Simulation summary

[HSE06 ΔSCF on r2SCAN+rVV10 geometries] amorphous InGaZnO4 with 6.9 OH per nm², C atom (in C5H8InO3; bonded to O and 2 C; one of 2 alike) of the adsorbed product of the step O-In(acac)2* + H2O → O-In(OH)(acac)* + Hacac (earlier: In(acac)3 binds at O-H and loses acac as Hacac), coverage 0.86 per nm² (remark: not checked against measurements; one small patch, and a learned potential made the glass; the surface is metastable, as it has a lower form; the product may have lower forms): core-level C 1s binding-energy shift (relative to C bonded to O and 2 C in gaseous In(acac)3) = -0.60 eV
[rev-vdW-DF2//r2SCAN+rVV10] Ta(110) slab, initially bare, with Cl surface coverage of 4.3 atoms per square nanometre, reaction 1/2 Cl2(g) → Cl(surface), in-plane supercell area: 0.92 nm2 (remark: r2SCAN+rVV10 missed its lab check): mean reaction energy (from zero up to this coverage) = -3.35 eV, mean reaction energy (from 3.3 per nm² up to this coverage) = -3.16 eV
[ωB97M-V//r2SCAN+rVV10] InMe3 adsorbed on bare amorphous HfO2, 0.84 intact molecules per nm² (remark: not checked against measurements; one small patch, and a learned potential made the glass; at best metastable, as a reacted form is lower in r2SCAN+rVV10): adsorption energy (negative if bound) = -1.88 eV
[DFT-HSE06] HfZrO4 (Pc), F on O's site next to Sc on Hf's site, polar orthorhombic phase, Hf and Zr in alternate (001) planes, charge +1, spin 1/2, on the O site with 2 Hf and 1 Zr at a mean 2.11 Å, about C1 symmetry, nucleus: O with 2 Zr at 2.16 to 2.27 Å and 1 Sc at 2.25 Å, with the most spin (remark: a lower, rearranged state exists): isotropic ¹⁷O hyperfine coupling a = -46.7 MHz, axial ¹⁷O hyperfine coupling b (A∥ = a + 2b) = -122 MHz, quadrupole coupling eQVzz/h of ¹⁷O = -13.8 MHz, field-gradient asymmetry η = 0.05, net spin on the atom (in its Voronoi cell) = 0.811 electrons, net s spin on the atom (in its PAW sphere) = 0.012 electrons
[optB88-vdW//rev-vdW-DF2] dissociation of adsorbed CH3C(CH3)NH into CH3C(CH3)N* and H* on Al-terminated Ni2Al3(10-11) (remark: not checked against measurements): reaction energy (each species adsorbed separately) = -0.16 eV
[DD-RSH-CAM] MgZn7Se8 (F-43m), Sb on Mg's site, an ordered alloy: emission width at 300 K (electron capture at charge +2) = 0.37 eV
[PBEsol ΔSCF on r2SCAN+rVV10 geometries] bare (010) β-Ga2O3, Si atom (bonded to 2 N and 2 C) of intact adsorbed SiMe2(NMe2)2, areal coverage of 0.73 per square nanometer (remark: not checked against measurements; the surface is metastable, as it has a lower form; at best metastable, as a reacted form is lower): core-level Si 2p3/2 binding-energy shift (relative to Si bonded to 2 N and 2 C in gaseous SiMe2(NMe2)2) = 2.07 eV
[PBEsol ΔSCF on r2SCAN+rVV10 geometries] TiN(111) with a complete NH monolayer at the would-be N positions, surface N atom (bonded to 3 Ti, and to C of the adsorbate; 0.2 Å above the adsorbate-free surface's top heavy atom) beside intact adsorbed CO, areal coverage of 1.08 per square nanometer (remark: its lab check passed, but had no case like this; an idealized termination; a bond of the surface opens): core-level N 1s binding energy (from the Fermi level, calibrated to one measured line) = 399.29 eV, core-level N 1s binding-energy shift (relative to the substrate's own line) = 1.86 eV
[DD-PBE0 on HSE06 geometries] theta-Al2O3, H_i–N_O complex, charge state +1, total spin 1/2, O site with CN = 3 (avg. O–Al 1.79 Å), point group ≈ C1 (remark: this charge is never the stable one): net spin on all the Al atoms = 0.00 electrons, net spin on all the H atoms = 0.00 electrons, net spin on all the N atoms = 0.87 electrons, net spin on all the O atoms = 0.13 electrons
[r2SCAN with a full core hole] amorphous phase of In-Ga-Zn-O with 1:3:2 cation stoichiometry, random O atom, no defects introduced (remark: such values missed their lab check; a learned potential made the glass): centroid of the O K-edge absorption (over 528 to 548 eV, with 1 eV broadening, calibrated to ZnO's measured peak, mean over 64 sites) = 538.68 eV, centroid of the O K-edge absorption (over 528 to 548 eV, with 1 eV broadening, calibrated to ZnO's measured peak, lowest of 64 sites) = 538.20 eV, centroid of the O K-edge absorption (over 528 to 548 eV, with 1 eV broadening, calibrated to ZnO's measured peak, highest of 64 sites) = 539.36 eV, scatter (1σ) of the centroid of the O K-edge absorption (over 64 sites) = 0.23 eV, centroid of the O K-edge absorption (over 528 to 548 eV, with 1 eV broadening, calibrated to ZnO's measured peak, mean over the 17 sites where it's bonded to 2 Ga and 1 Zn) = 538.75 eV, centroid of the O K-edge absorption (over 528 to 548 eV, with 1 eV broadening, calibrated to ZnO's measured peak, mean over the 7 sites where it's bonded to 3 Ga) = 538.78 eV
[DFT-r2SCAN] zinc-blende GaAs (F-43m), N on As's site next to Si on As's site, charge -1, Cs symmetry, atom: the defect's N, with 4 Ga as neighbours: on-site force constant (stiffest axis, with all other atoms held) = 10.6 eV/Å², on-site force constant (middle axis, with all other atoms held) = 9.90 eV/Å², on-site force constant (softest axis, with all other atoms held) = 8.86 eV/Å²
[rev-vdW-DF2] ZrI4* + AlCl3* → AlCl3I* + ZrI3* over Al-terminated ZrAl3(110) in the D0_23 structure (remark: this method puts whole depositions too far uphill): reaction energy (each species adsorbed separately) = 1.22 eV
[HSE06-D3(BJ)//r2SCAN+rVV10] (111)-oriented germanium in which every top surface atom carries one H atom, etch step (*Ge)GeF3 + HF(g) + HF(g) → *GeH + GeF4(g) + HF(g) (HF breaking the last Ge-Ge back bond, with a second HF as the proton's relay; once the site has reacted with 2 HF), lateral cell size: 1.25 nm² (remark: not checked against measurements): co-adsorption energy of both molecules before reaction (negative if bound) = -0.80 eV, reaction energy (from the separated reactants to the separated products, at the best site found) = 0.24 eV
[transition-state theory on RPBE//r2SCAN+rVV10] α-cristobalite SiO2(101) surface with 4.9 single silanol groups/nm², reaction O-SiI3* + NH3 → O-SiI2(NH2)* + HI (co-reactant's ligand exchange; following O-H* + SiI4 → O-SiI3* + HI; the grafted Si is bonded to one O of the surface), computational cell spanning 1.63 nm^2 (remark: r2SCAN+rVV10 missed its lab check on barriers): log10 of the rate of crossing the barrier in s⁻¹ (from the gas at 1 Torr, per free site, 100 °C) = -3.6, log10 of the rate of crossing the barrier in s⁻¹ (from the gas at 1 Torr, per free site, 200 °C) = -2.2, log10 of the rate of crossing the barrier in s⁻¹ (from the gas at 1 Torr, per free site, 300 °C) = -1.3, log10 of the rate of crossing the barrier in s⁻¹ (from the gas at 1 Torr, per free site, 400 °C) = -0.6
[LAK on r2SCAN geometries] anatase TiO2:F (I41/amd) with F_O on 3.12% of O sites, 1.8×10²¹ cm⁻³, regularly spaced neutral dopants, constrained to the pristine r2SCAN cell, no SO coupling (remark: not checked against measurements): shift on doping of the lowest level into which the valence band edge splits = -0.133 eV, spectral weight of the lowest level into which the valence band edge splits = 23 %, shift on doping of the second-lowest level into which the valence band edge splits = -0.061 eV, spectral weight of the second-lowest level into which the valence band edge splits = 67 %
[PBEsol ΔSCF on r2SCAN+rVV10 geometries] Ir(111) surface with a 1/4 ML (2×2) oxygen overlayer in fcc hollow sites, surface Ir atom (bonded to H and 9 Ir; 1.2 Å below the adsorbate-free surface's top heavy atom) beside reacted SiH3(NEt2) (split into C4H11NSi (on Ir and O), OH (with O from the slab, with no bond to the surface) and H (on Ir)), areal coverage of 0.98 per square nanometer (remark: its lab check passed, but had no case like this; other products may be lower): core-level Ir 4f7/2 binding energy (from the Fermi level, calibrated to one measured line) = 60.44 eV, core-level Ir 4f7/2 binding-energy shift (relative to the substrate's own line) = -0.37 eV
[r2SCAN-D4//ωB97X-D3(BJ)] protonolysis reaction AlH2F(g) + H2(g) → AlH3(g) + HF(g): reaction enthalpy at 298 K = 184.9 kJ/mol
[r2SCAN+rVV10] β-Si3N4(0001):F,NH (6.0 and 6.0 nm⁻²), C atom (bonded to 3 H and O; one of 4 alike) of intact adsorbed Hf(OMe)4, areal coverage of 0.67 per square nanometer (remark: at best metastable, as a reacted form is lower): shortest bond length C-H = 1.09 Å, longest bond length C-H = 1.10 Å, bond length C-O = 1.41 Å, height above the adsorbate-free surface's top heavy atom = 2.3 Å
[rev-vdW-DF2] Ni(CH2CHCH2)Cp adsorbed on Ni-terminated δ-Ni2Si(100) (axes b < a < c) precovered with 22.9 Ni per nm², periodic surface cell of 1.05 square nanometres: shortest bond from adsorbate Ni to surface Ni = 2.33 Å, shortest bond from adsorbate C to surface Ni = 2.02 Å, longest C-C bond length within the adsorbate = 1.49 Å, longest Ni-C bond length within the adsorbate = 2.18 Å
[r2SCAN+rVV10 on rescaled r2SCAN geometries] MoP (P-6m2), C trapped at a vacancy of P, C uptake from CH4 with H2 evolution, at a site bordered by 6 Mo, counting the cost of creating the vacancy by moving one P to its elemental phase (remark: not checked against measurements): solution energy (without zero-point energy) = 3.58 eV, solution energy (with zero-point energy from r2SCAN) = 2.98 eV
[binary-encounter-Bethe (BEB) theory on G0W0 levels//ωB97X-D3(BJ)] gaseous GeMe2(OMe)2, name: dimethoxydimethylgermane (remark: not checked against measurements): electron energy at the peak of the ionization cross section = 76 eV
[RPBE] dangling bond of Si3≡Si• type near the Si(001)/Al2O3 interface, 0.9 Å into the Si from interface 1, the upper (001) face of Si against Al2O3, total charge 0, reaction: Si• + H2 → Si-H + H (remark: one path at one site in one model; the bonds that change differ from those named; the same calculation in HSE06 missed its lab check): reaction energy from separated reactants to separated products = 1.69 eV
[transition-state theory with Eckart tunneling on ωB97M-V//ωB97X-D3(BJ)] protonolysis reaction WOCl4(g) + CH3SH(g) → WO(CH3S)Cl3(g) + HCl(g) (remark: this method missed its lab check on rates): log10 of the rate constant in cm³ molecule⁻¹ s⁻¹ (100 °C, high-pressure limit) = -17.8, log10 of the rate constant in cm³ molecule⁻¹ s⁻¹ (200 °C, high-pressure limit) = -17.1, log10 of the rate constant in cm³ molecule⁻¹ s⁻¹ (300 °C, high-pressure limit) = -16.6, log10 of the rate constant in cm³ molecule⁻¹ s⁻¹ (400 °C, high-pressure limit) = -16.2
[DFT-PBEsol] Mg_2/Si(100)-p(2×2), clean, asymmetric dimers, lowest-energy structure found, unreacted with the surface (remark: the same calculation in r2SCAN+rVV10 missed its lab check; may include a change of the surface itself): binding energy per atom against isolated adatoms (positive if bound) = -0.03 eV, energy to detach one atom as an isolated adatom = -0.07 eV
[CCSD(T)//ωB97X-D3(BJ)] protonolysis reaction B(CH3)3(g) + CH3SH(g) → B(CH3)2(SCH3)(g) + CH4(g): reaction enthalpy at 298 K = -91.8 kJ/mol
[DD-r2SCAN + one-dimensional multiphonon theory with HSE06 coupling] wurtzite GaN (P63mc), Cd on Ga's site next to Cd on Ga's site, net spin 3 μB at charge +1 and 2 μB at charge 0 (remark: the spin is unsure; from an extrapolated curve; such values missed their lab check badly, and real capture can be far faster): direct multiphonon capture cross-section at 300 K (hole capture at charge 0) = 2.5e-14 cm²
[DFT-r2SCAN] Si substituting for Co at the coincidence interface of B20 CoSi(001) with TiN(001), Co-site antisite 0.9 Å from the interface, one per 0.77 nm², 4:9 cell match, 0° rotation, TiN strain -2.4% and -2.4% (remark: not checked against measurements; an idealized interface, with no sites tried inside the TiN; r2SCAN probably overstates its magnetism; the host has moments that may be an artifact; the interface was relaxed in a higher electronic state): segregation energy from a substitutional site in bulk CoSi (negative if bound) = -1.34 eV
[rev-vdW-DF2//r2SCAN+rVV10] clean GaSb(110), reaction Zn(CH3)2(g) → ZnCH3* + CH3* (dissociative adsorption; ZnCH3 goes to the Sb atom and CH3 to the Ga atom) at two bonded surface atoms (bare Ga and bare Sb), 1.58 nm² cell (remark: not checked against measurements): adsorption energy before reaction (negative if bound) = -0.49 eV, reaction energy (from the separated reactants to the product) = -0.93 eV
[HSE06 on r2SCAN geometries] amorphous In-Ga mixed oxide with a molar In-to-Ga ratio of 1:5, O atom (bonded to 3 Ga at 1.84 to 1.89 Å) (the highest in coupling of 3 such), no defects, quench #6 (remark: such values missed their lab check; a learned potential made the glass): quadrupole coupling C_Q of ¹⁷O = 6.22 MHz
[DFT-r2SCAN] zinc blende GaP, Si_Ga–Si_Ga complex, ground-state configuration in each charge state (remark: not checked against measurements): relaxation volume (charge +1, Fermi level at the valence band top) = -5.4 Å³, relaxation volume (charge +1, Fermi level at the conduction band bottom) = -8.5 Å³, slope of the formation energy with tensile biaxial strain in the (001) plane (charge +1, Fermi level at the valence band top, minimum over orientations) = -53 meV/%, slope of the formation energy with tensile biaxial strain in the (001) plane (charge +1, Fermi level at the valence band top, maximum over orientations) = 77 meV/%, slope of the formation energy with tensile strain under uniaxial stress along [110] (charge +1, Fermi level at the valence band top, minimum over orientations) = -91 meV/%, slope of the formation energy with tensile strain under uniaxial stress along [110] (charge +1, Fermi level at the valence band top, maximum over orientations) = 39 meV/%
[r2SCAN+rVV10] perovskite SrHfO3 with 1 Zn for Hf and 2 La for Sr in 8 formula units, lowest arrangement found, stress-free, space group P1, pseudocubic axes a ≤ b ≤ c (remark: this method missed its lab check): soft-mode frequency along a = 133 cm-1, soft-mode frequency along b = 234 cm-1, soft-mode frequency along c = 236 cm-1, soft-mode share of the ionic permittivity along a = 0.15, soft-mode share of the ionic permittivity along b = 0.14, soft-mode share of the ionic permittivity along c = 0.12
[r2SCAN+rVV10] bare rutile TiO2(110), C atom (in C6H14N; bonded to 3 H and C; one of 4 alike) of the adsorbed product of the step SiH3(NiPr2) → SiH3* + NiPr2*, coverage 0.87 per nm² (remark: the product may have lower forms): bond length C-H = 1.09 Å, bond length C-C = 1.53 Å, height above the adsorbate-free surface's top heavy atom = 2.5 Å